DFT results

Compound; System; Theory; Remark; Result
initially unmodified, bare monoclinic ZrO2(-111) in which 0.8 O per square nanometre have each given way to 2 F; reaction O(surface) + F2(g) → 2 F(surface) + 1/2 O2(g), simulation cell with a 1.33 nm² cross-section parallel to the surface; HSE06//r2SCAN+rVV10; not checked against measurements; coverage-averaged reaction energy, 0 → this coverage -5.48 eV
Si(111) terminated with 1 ML H (one per top Si atom) and loaded with 1.7 HF/nm²; reaction HF(g) → HF(surface, split or whole), simulation cell with a 1.15 nm² cross-section parallel to the surface; rev-vdW-DF2//r2SCAN+rVV10; "r2SCAN+rVV10 missed its lab check on metals; a rebuilt layer, which a real surface needn't reach"; "coverage-averaged reaction energy, 0 → this coverage -0.81 eV; mean energy of reaction for raising the coverage from 0.9 per nm² to this value -1.18 eV"
OH-terminated a-Al2O3 with 3.6 HCl/nm² adsorbed (rearranged structure); reaction HCl(g) → HCl(surface, split or whole), simulation cell with a 1.11 nm² cross-section parallel to the surface; rev-vdW-DF2//r2SCAN+rVV10; "not checked against measurements; a rebuilt layer, which a real surface needn't reach; one patch of a glass that a learned potential made"; "coverage-averaged reaction energy, 0 → this coverage -1.07 eV; mean energy of reaction for raising the coverage from 1.8 per nm² to this value -0.95 eV"
(0001) surface of β-Si3N4 bearing 6.0 NH2 and 6.0 NH per nm², after 4.0 NH2 per nm² were replaced by Cl; reaction NH2(surface) + 1/2 Cl2(g) → Cl(surface) + 1/2 N2(g) + H2(g), simulation cell with a 1.50 nm² cross-section parallel to the surface; HSE06//r2SCAN+rVV10; not checked against measurements; coverage-averaged reaction energy, 0 → this coverage -0.27 eV
initially bare Al(110), after adsorbing 17.8 N per nm²; reaction N(g) → N(surface), 0.90 nm² cell; rev-vdW-DF2//r2SCAN+rVV10; "r2SCAN+rVV10 missed its lab check; a rebuilt layer, which a real surface needn't reach"; coverage-averaged reaction energy, 0 → this coverage -7.43 eV
hydroxylated β-Ga2O3(010), with 5.8 terminal OH and 5.8 bridging OH per nm², after adsorbing 4.4 HF per nm²; reaction HF(g) → HF(surface, split or whole), 1.37 nm² cell; rev-vdW-DF2//r2SCAN+rVV10; not checked against measurements; "coverage-averaged reaction energy, 0 → this coverage -1.16 eV; mean energy of reaction for raising the coverage from 2.9 per nm² to this value -1.21 eV"
initially bare Pt(111), after adsorbing 7.5 H per nm²; reaction H(g) → H(surface), 0.80 nm² cell; RPBE//r2SCAN+rVV10; "r2SCAN+rVV10 missed its lab check; r2SCAN+rVV10's magnetism here may be an artefact"; coverage-averaged reaction energy, 0 → this coverage -2.60 eV
initially bare Cu(111), after adsorbing 18.2 F per nm²; reaction 1/2 F2(g) → F(surface), 0.66 nm² cell; RPBE//r2SCAN+rVV10; "r2SCAN+rVV10 missed its lab check; a rebuilt layer, which a real surface needn't reach"; "coverage-averaged reaction energy, 0 → this coverage -2.23 eV; mean energy of reaction for raising the coverage from 13.7 per nm² to this value -2.08 eV"